| Compound | Symmetry | System | Functional | Frequency of the lowest Γ-point optical mode (negative values denote imaginary frequencies) [cm⁻¹] |
|---|---|---|---|---|
| Cu3NbO4 | P-43m | - | PBEsol | -71.02 |
| CuAl3 intermetallic | P4/mmm | - | PBE | 85.89 |
| Zr5CN4 | R-3m | - | PET-MAD-S 1.6 (machine-learned potential) | 101.6 |
| ordered In0.25Ga0.75Te0.25Se0.75 | P3m1 | - | r2SCAN+rVV10 | 17.70 |
| W2ReO9 | P-3m1 | - | PET-OMAD-S (machine-learned potential) | 153.5 |
| sudburyite (palladium monoantimonide) | - | - | MACE-MPA-0 (machine-learned potential) | 72.09 |
| Zn2STe | P-4m2 | -2.25% biaxial strain in the (110) plane, other dimensions held | PET-OMAD-S (machine-learned potential) | 62.69 |
| CdPbSeTe | Pmm2 | - | PBE+D3(BJ) | 12.76 |
| Ni4HgGe (nickel mercury germanide) | P-6m2 | - | PET-OMat-S (machine-learned potential) | -63.21 |
| cadmium(II) selenide | P63/mmc | - | PET-OMat-S (machine-learned potential) | 53.38 |
| Ge2COS | Cc | - | PBE | 91.59 |
| pyrite-type MgTe2 | Pa-3 | -0.75% biaxial strain in the (111) plane | PET-OMat-S+D3(BJ) (machine-learned potential) | 56.63 |
| fluorite-type cobalt disilicide | - | sheared by +4.5% between the [001] and [110] axes | optB86b-vdW | 317.6 |
| dicesium trisulfide | Cmc21 | - | PET-MAD-S 1.6 (machine-learned potential) | 32.40 |
| Sc2Ge2Se5 | P-3m1 | - | LDA | 43.29 |
| ZrSnS4 (zirconium tin sulfide) | - | two-dimensional structure, +3% in-plane uniaxial strain perpendicular to the shortest lattice vector | PET-MAD-S 1.6+D3(BJ) (machine-learned potential) | 54.79 |
| ruthenium oxide | P42/mnm | [001] axis strained uniaxially by -0.5% | GFN1-xTB (tight binding) | 160.2 |
| defect chalcopyrite mercury selenogallate | - | uniaxial strain ∥ [001]: +1.5%, transverse dimensions constant | PBEsol | 49.49 |
| W2GeSi3 | P2/m | - | PET-OMat-S (machine-learned potential) | 123.3 |
| alpha-aluminium hydride | - | at a pressure of 3 GPa | PBE | 300.7 |
| Cu2ZnHfSe4 | I-42m | - | PET-MAD-S 1.6 (machine-learned potential) | 46.43 |
| ordered SnS0.5Se0.5 | Pmn21 | at a pressure of 6 GPa | r2SCAN+rVV10 | 39.52 |
| skutterudite NaCo4Sb12 | - | - | PET-OMat-S (machine-learned potential) | 69.36 |
| Hg2SSe | P3m1 | -0.75% biaxial strain in the (0001) plane | Stillinger-Weber (force field) | 49.94 |